La4YON4 [C2/m], (001) surface by r²SCAN+rVV10 → surface energy 1.11 J/m2
Hg₃AsSCl [P3m1] by r²SCAN+rVV10 → magnetic moment 0.00 μB/atom
lead copper platinum oxide (PbCu₅Pt₂O₁₂) [Pn-3], (1 0 0)-oriented surface by r²SCAN → surface energy 1.22 J/m2
Li2AcPt3 [P6/mmm] by r²SCAN → bulk modulus 111 GPa
W7Sb16O48Te [P1] by r²SCANh → formation energy -1.73 eV/atom
gold rhenium nitride (AuReN₂) [P6₃/mmc] by r²SCAN → bulk modulus 274 GPa
BeGeTeO6 [P42nm] by r²SCAN+rVV10 → density-of-states mass of the electrons 0.36 mₑ, density-of-states mass of the holes 1.31 mₑ, electrons' least distance to the next band, among the states near their edge 1.38 eV, electron mass in the lightest direction 0.34 mₑ, electron mass in the heaviest direction 0.39 mₑ, distance from the electrons' edge to the other spin's 0.00 eV
KTi₅O₄Te₂ [P4/mmm] by r²SCAN → volume 17.2 Å³/atom